Calculated properties

Cl1 K1 O4 in #141 by PBE => net magnetization 0.0 Bohr magnetons per atom
Rh3 Si5 Th2 in #72 by r2SCAN (remark: the magnetic order is undecided) => net magnetization 0.0 Bohr magnetons per atom